Simulation summary

## [1-10]-axis Σ11 (332) symmetric tilt CSL boundary with hydrogen solute atoms in body-centred cubic molybdenum, interstitial, 4.3 solute atoms per nm²
r²SCAN results
minimum H–Mo separation: 1.99 Å
net Bader charge of the H solute atom: -0.47 e
normal expansion relative to the clean grain boundary: 0.07 Å

## Mo3Si [Pm-3n], H trapped at a vacancy of Mo, H next to 3 Mo and 1 Si
r²SCAN results
d_min(H-Mo): 1.87 Å
d_min(H-Si): 2.39 Å
off-center displacement of H from the vacancy at the nearest ideal Mo site: 1.37 Å